First-principles data

[r2SCAN] Mg₂NiO₄ [Cmmm, No. 65]: calculated energy band gap = 1.67 eV
[r2SCAN+D3(BJ)-ATM] CaPdCd [Pnma], (100) surface, 10.8 Å film: DOS within ~0.2 eV of EF = 0.451 states/eV per atom
[r2SCAN] Mn₃N₂ [I4/mmm, No. 139], Ca_Mn defect (5-fold site), on 1 of 24 sublattice sites (remark: doubtful: it includes the strain energy of another functional's geometry): substitution energy = -0.28 eV
[r2SCAN] FeCo₂Pt(110) slab [P4mm, No. 99], 7.4 Å thick film: electron work function = 4.78 eV
[PBEsol] TaVAl6 [P4/mmm], Ti substituting for Ta, 1 in 4: DOS within ~0.4 eV of EF = 0.284 states/eV per atom
[r2SCAN] Ni2Pt2Al3Si5 [Fmm2]: ΔEf = -0.61 eV/atom
[PBEsol+DMFT] CuGeO3 [P21/c], (010) surface, 6.8 Å film: largest screened d-shell local moment in the paramagnetic phase = 0.870 μB, instantaneous d-shell moment (maximum over sites) = 0.947 μB
[WC] CoPt3 [I4/mmm], (100) surface, 3.8 Å film (remark: doubtful: it includes the strain energy of another functional's geometry): surface energy σ = 2.59 J m⁻²
[BEEF-vdW] Ga2NP [Cm], neutral N vacancy (site 2 of 3), 24-atom cell, from the pure elements (remark: doubtful: it includes the strain energy of another functional's geometry): formation energy = 1.88 eV
[PBEsol+DMFT] FeCo₅Ga₂ [I4/mmm, No. 139]: largest screened d-shell local moment in the paramagnetic phase = 2.528 μB, instantaneous d-shell moment (maximum over sites) = 2.755 μB
[SCAN+rVV10] BaAuAgGe2 [I-4m2], neutral Au interstitial, 25-atom cell: DOS within ~0.4 eV of EF = 0.346 states/eV per atom
[optB88-vdW] γ-Ti₃O₅, Al_O defect (site 1 of 3), on 1 of 20 sublattice sites (remark: doubtful: the average over energy may be far from the value at the Fermi level itself, and can even change the other way): DOS within ~0.4 eV of EF = 0.554 states/eV per atom
[HISS] InBiO₂ [R3̄m, No. 166]: DOS within ~0.2 eV of EF = 0.110 states/eV per atom
[r2SCAN+SOC] Sr₄Pt₂Pd [R3̄m, No. 166]: DOS within ~0.4 eV of EF = 0.299 states/eV per atom
[HSE06] NiAu₄Zn₃ [P4/mmm, No. 123] (remark: doubtful: it includes the strain energy of another functional's geometry): ΔEf = -0.15 eV/atom
[PBEsol] half-Heusler ScPtSn(110) slab, 9.0 Å thick film: DOS within ~0.2 eV of EF = 0.756 states/eV per atom